First-principles data

- CdSnSb2(11-20) slab (R3m, no. 160), 9.3 Å thin film: GGA-PBE (remark: doubtful: it includes the strain energy of another functional's geometry) surface energy per unit area 0.30 J m⁻²
- CrB4(110) slab (Immm, no. 71), 9.6 Å thin film: BLYP (remark: doubtful: it includes the strain energy of another functional's geometry) surface energy per unit area 1.66 J m⁻²
- TaWC(11-20) slab (P3m1, no. 156), 6.1 Å thin film: GGA-PBEsol surface energy per unit area 3.85 J m⁻²
- SrAg2(110) slab (Imma, no. 74), 8.2 Å thin film: PBE+D3(BJ) (remark: doubtful: it includes the strain energy of another functional's geometry) surface energy per unit area 1.00 J m⁻²
- pyrite-type PdSe2(001) slab, 9.2 Å thin film: RPBE (remark: doubtful: it includes the strain energy of another functional's geometry) surface energy per unit area -0.18 J m⁻²
- Ni2CuSn(100) slab (Ama2, no. 40), 8.5 Å thin film: SevenNet-0 (machine-learned potential) surface energy per unit area 1.09 J m⁻²
- ordered Cd0.5Zn0.5Se(11-20) slab (R3m, no. 160), 4.2 Å thin film: rSCAN (remark: doubtful: it includes the strain energy of another functional's geometry) surface energy per unit area 0.28 J m⁻²
- Si3C(11-20) slab (R3m, no. 160), 9.9 Å thin film: Tersoff (force field) surface energy per unit area 0.85 J m⁻²
- vacancy-ordered double perovskite Rb2SnBr6(111) slab, 19.1 Å thin film: LDA (remark: doubtful: it includes the strain energy of another functional's geometry) surface energy per unit area 0.10 J m⁻²
- ScInO3 (R-3), (0001) surface, 4.8 Å film: LDA (remark: doubtful: it includes the strain energy of another functional's geometry) surface energy per unit area 1.43 J m⁻²
- Zr2AlN MAX phase(10-10) slab, 14.1 Å thin film: GGA-PBEsol (remark: doubtful: it includes the strain energy of another functional's geometry) surface energy per unit area 2.54 J m⁻²
- ordered W0.5Mo0.5Ge(10-10) slab (P-3m1, no. 164), 8.2 Å thin film: GGA-PBEsol surface energy per unit area 1.95 J m⁻²
- NiCu(110) slab (Pm-3m, no. 221), 6.0 Å thin film: MACE-MPA-0 (machine-learned potential) surface energy per unit area 1.65 J m⁻²
- cubic KBH4 (F-43m), (110) surface, 9.4 Å film: GGA-PBE surface energy per unit area 0.20 J m⁻²
- α-cristobalite SiO2 (P41212), (001) surface, 8.9 Å film: r²SCAN+D4 (remark: doubtful: it includes the strain energy of another functional's geometry) surface energy per unit area 2.21 J m⁻² [experimental value: SiO2 (phase not stated): mean surface energy = 0.287 J/m² (surface free energy in vacuo)]
- Mg2PBr(11-20) slab (R3m, no. 160), 8.5 Å thin film: GGA-PBE surface energy per unit area 0.31 J m⁻²
- Cu(001) slab, 14.3 Å thin film: PET-OMAD-S (machine-learned potential) surface energy per unit area 1.88 J m⁻² [experimental value: Cu (Fm-3m): mean surface energy = 1.67 J/m² (solid-vapour, used for boundary data at 1065 C)]
- LaAsO3 (P21/m), (001) surface, 6.1 Å film: BLYP (remark: doubtful: it includes the strain energy of another functional's geometry) surface energy per unit area 0.28 J m⁻²
- monoclinic ZrO2 (P21/c), (010) surface, 10.4 Å film: GGA-PBEsol surface energy per unit area 2.46 J m⁻² [experimental value: ZrO2 (monoclinic, P21/c): mean surface energy = 3.4 J/m² (surface enthalpy, anhydrous surface, averaged over facets, calorimetry on nanoparticles)]
- MgNi2Ga(110) slab (Fm-3m, no. 225), 6.2 Å thin film: MACE-MPA-0 (machine-learned potential) surface energy per unit area 1.20 J m⁻²
- GaN(11-20) slab (R-3m, no. 166), 4.7 Å thin film: GGA-PBEsol surface energy per unit area 1.46 J m⁻²
- NbNi2Al(110) slab (Fm-3m, no. 225), 6.3 Å thin film: r²SCAN surface energy per unit area 2.13 J m⁻²
- ZnGaPS(11-20) slab (R3m, no. 160), 3.8 Å thin film: PET-MAD-S 1.6+D3(BJ) (machine-learned potential) surface energy per unit area 0.73 J m⁻²
- ferroelectric LiNbO3(11-20) slab, 5.1 Å thin film: WC (remark: doubtful: it includes the strain energy of another functional's geometry) surface energy per unit area 1.08 J m⁻²
- CoNiSi2(110) slab (Pmm2, no. 25), 8.7 Å thin film: GGA-PBE surface energy per unit area 1.24 J m⁻²
- rock-salt RbCl(001) slab (Fm-3m, no. 225), 16.7 Å thin film: r²SCAN surface energy per unit area 0.13 J m⁻²
- cotunnite-type CaF2(001) slab, 13.9 Å thin film: GGA-PBEsol surface energy per unit area 0.54 J m⁻² [experimental value: CaF2 (phase not stated): surface energy = 0.45 J/m² (78 K)]
- Ti2NbN3 (I4/mmm), (001) surface, 12.9 Å film: GGA-PBE surface energy per unit area 1.31 J m⁻²
- Ge3SSeTe(11-20) slab (P3m1, no. 156), 9.9 Å thin film: LDA (remark: doubtful: it includes the strain energy of another functional's geometry) surface energy per unit area 0.44 J m⁻²
- PbZnS2 (Cm), (010) surface, 5.7 Å film: RPBE (remark: doubtful: it includes the strain energy of another functional's geometry) surface energy per unit area 0.36 J m⁻²
- NaPtInPb (F-43m), (110) surface, 9.7 Å film: GGA-PBE (remark: doubtful: it includes the strain energy of another functional's geometry) surface energy per unit area 0.14 J m⁻²
- ordered Sc0.5In0.5N(001) slab (I4_1/amd, no. 141), 4.5 Å thin film: LDA (remark: doubtful: it includes the strain energy of another functional's geometry) surface energy per unit area 1.25 J m⁻²